DFT results

Si, arsenic-silicon pair (As<sub>Si</sub>–Si<sub>i</sub>), minimum-energy configuration at every charge state
functional: DD-r2SCAN
remark: the pair may not be bound
transition level above valence band (+3/+1): 0.13 eV
pressure coefficient of the transition level's height above the valence band (+3/+1): 5 meV/GPa
pressure coefficient of the transition level's depth below the conduction band (+3/+1): -22 meV/GPa

GaN, ruthenium replacing gallium (RuGa)
functional: r2SCAN with HSE06 band edges
remark: less sure for a partly filled d or f shell; a charge may not be stable; an unsure finite-size correction; the host's gap may be too narrow
transition level above valence band (+3/+2): 0.15 eV
transition level below conduction band (+3/+2): 3.06 eV

Nb on Mo's site in free-standing monolayer 2H-MoS2
functional: rev-vdW-DF2
remark: such values missed their lab check
transition level above valence band (+1/0): -0.28 eV
transition level below conduction band (+1/0): 2.00 eV
transition level relative to the vacuum level (+1/0): -6.44 eV
transition level above valence band (0/-1): 0.49 eV
transition level below conduction band (0/-1): 1.24 eV
transition level relative to the vacuum level (0/-1): -5.67 eV

beta-Ga<sub>2</sub>O<sub>3</sub> (C2/m), tungsten interstitial (W<sub>i</sub>)
functional: HSE
remark: a lower state may be missing; spin-orbit coupling matters here, and is left out; less sure for a partly filled d or f shell; an unsure finite-size correction; the host's gap may be too narrow; this method missed its lab check
transition level above valence band (+6/+5): 1.45 eV
transition level below conduction band (+6/+5): 2.78 eV

vanadium on B's site in free-standing monolayer h-BN
functional: dielectric-dependent range-separated hybrid r2SCAN
remark: such values missed their lab check
transition level above valence band (+1/0): 2.04 eV
transition level relative to the vacuum level (+1/0): -5.81 eV
transition level above valence band (0/-1): 5.36 eV
transition level relative to the vacuum level (0/-1): -2.49 eV

single interstitial Cu atom in a-LaAlO<sub>3</sub>, average of the lowest-energy sites of the cells
functional: PBEsol on r2SCAN geometries
remark: not checked against measurements; a learned potential made the glass
transition level above valence band (+2/+1): 0.86 eV
transition level above valence band (+1/-1): 2.88 eV

GaInO<sub>4</sub>Zn (P2/m), gallium–oxygen divacancy (VGa–VO), ordered-cation model, O site with local environment Ga×2, Zn×2, mean 1.99 Å, N↑ − N↓ equivalent to 1 μB at q = 0 and 0 μB at q = -1
functional: HSE
transition level above valence band (0/-1): 1.13 eV
transition level below conduction band (0/-1): 1.89 eV

GaSb, tungsten interstitial (W<sub>i</sub>)
functional: DD-RSH-CAM
remark: an unsure finite-size correction; a lower state may be missing; spin-orbit coupling matters here, and is left out; less sure for a partly filled d or f shell; this method missed its lab check
transition level above valence band (+1/0): 0.53 eV
transition level below conduction band (+1/0): 0.48 eV

W-substitutional Co in freestanding ML 2H-WS<sub>2</sub>
functional: dielectric-dependent range-separated hybrid r2SCAN
remark: such values missed their lab check
transition level above valence band (+1/0): 0.70 eV
transition level below conduction band (+1/0): 2.23 eV
transition level relative to the vacuum level (+1/0): -5.73 eV
transition level above valence band (0/-1): 1.72 eV
transition level below conduction band (0/-1): 1.21 eV
transition level relative to the vacuum level (0/-1): -4.71 eV

C (Fd-3m), substitutional mercury (HgC), minimum-energy configuration at every charge state
functional: HSE
remark: the spin is unsure
transition level above valence band (0/-1): 2.76 eV
pressure coefficient of the transition level's height above the valence band (0/-1): 3 meV/GPa
pressure coefficient of the transition level's depth below the conduction band (0/-1): 2 meV/GPa

4H-SiC (P63mc), La on Si's site, on the 2a site with 4 C neighbours at a mean 1.88 Å
functional: HSE
remark: less sure for a partly filled d or f shell; a charge may not be stable; the host's gap may be too narrow; not checked against measurements
transition level above valence band (+2/+1): 0.15 eV
transition level below conduction band (+2/+1): 2.99 eV

W on Te's site in free-standing monolayer 2H-WTe2
functional: HSE
remark: such values missed their lab check
transition level above valence band (+1/0): 0.46 eV
transition level below conduction band (+1/0): 1.06 eV
transition level relative to the vacuum level (+1/0): -4.54 eV
transition level above valence band (0/-1): 1.02 eV
transition level below conduction band (0/-1): 0.51 eV
transition level relative to the vacuum level (0/-1): -3.98 eV

substrate-free 1L 2H-MoSe<sub>2</sub> containing an intralayer O interstitial
functional: dielectric-dependent range-separated hybrid r2SCAN
remark: such values missed their lab check
transition level above valence band (+1/0): 0.14 eV
transition level below conduction band (+1/0): 2.30 eV
transition level relative to the vacuum level (+1/0): -5.85 eV

Zn2SnO4 (P4122), In on Zn's site, on the 4a site with 6 O neighbours at a mean 2.13 Å
functional: HSE06 + a hydrogenic model with r2SCAN's band mass
remark: the host's gap may be too narrow; this method missed its lab check
transition level above valence band (+1/0): 3.30 eV
transition level below conduction band (+1/0): 0.03 eV

rutile F<sub>2</sub>Mg (P4<sub>2</sub>/mnm), aluminum interstitial (Al<sub>i</sub>)
functional: G0W0@r2SCAN + r2SCAN relaxation energies
remark: a lower state may be missing; an unsure finite-size correction; the host's gap may be too narrow; not converged with the cell's size; not checked against measurements
transition level above valence band (+3/+1): 8.58 eV

baddeleyite (O<sub>2</sub>Zr), copper replacing zirconium (CuZr)
functional: HSE
remark: less sure for a partly filled d or f shell; a charge may not be stable; the carriers may be the host's own; the host's gap may be too narrow; this method missed its lab check
transition level above valence band (+3/+2): 0.65 eV
transition level below conduction band (+3/+2): 4.62 eV

AlAs, strontium replacing aluminum (SrAl)
functional: HSE
remark: not checked against measurements
transition level above valence band (0/-1): 0.80 eV
transition level below conduction band (0/-1): 1.29 eV

alpha-Al2O3 (R-3c), interstitial C, net spin 0 μB at charge 0 and 1 μB at charge -1
functional: HSE
transition level above valence band (0/-1): 4.88 eV
transition level below conduction band (0/-1): 3.23 eV

bixbyite In2O3 (Ia-3), Ag on In's site, on the 24d site with 6 O neighbours at a mean 2.19 Å
functional: DD-RSH-CAM
remark: less sure for a partly filled d or f shell; the host's gap may be too wide
transition level above valence band (+1/0): 1.60 eV
transition level below conduction band (+1/0): 2.07 eV
transition level above valence band (0/-1): 2.31 eV
transition level below conduction band (0/-1): 1.37 eV

wurtzite AlN (P63mc), Ag on Al's site, in its lowest form at each charge
functional: r²SCAN
remark: not checked against measurements
transition level above valence band (0/-1): 1.35 eV
pressure coefficient of the transition level's height above the valence band (0/-1): 6 meV/GPa
pressure coefficient of the transition level's depth below the conduction band (0/-1): 37 meV/GPa

OZn, nitrogen replacing oxygen (NO), N↑ − N↓ equivalent to 2 μB at q = +1 and 1 μB at q = 0
functional: HSE
remark: one charge is never the lowest (negative U)
transition level above valence band (+1/0): 0.36 eV
transition level below conduction band (+1/0): 2.19 eV

trigonal FOY, molybdenum interstitial (Mo<sub>i</sub>)
functional: DD-RSH-CAM
remark: a lower state may be missing; less sure for a partly filled d or f shell; the carriers may be the host's own; a charge may not be stable; the host's gap may be too wide; this method missed its lab check
transition level above valence band (+5/+4): 2.25 eV
transition level below conduction band (+5/+4): 6.28 eV

monoclinic HfO2 (P21/c), As on Hf's site
functional: HSE
remark: the host's gap may be too narrow; this method missed its lab check
transition level above valence band (+1/-1): 2.33 eV
transition level below conduction band (+1/-1): 3.36 eV

2H-Se<sub>2</sub>W (P6<sub>3</sub>/mmc), lithium replacing tungsten (LiW)
functional: HSE
remark: a lower state may be missing
transition level above valence band (0/-1): 0.49 eV
transition level below conduction band (0/-1): 1.02 eV
transition level above valence band (-1/-2): 0.95 eV
transition level below conduction band (-1/-2): 0.56 eV